{"formula": "GaAlNAs", "sg": "P2221", "xc": "N12-SX", "theoretical band gap [eV]": 0.00}
{"formula": "tetragonal In5As4Sb", "sg": "No. 82", "case": "+3.6% shear strain between [001] and [110]", "xc": "r2SCAN", "remark": "without LO-TO splitting", "highest phonon wavenumber at q = 0 (without LO–TO splitting) [cm-1]": 220}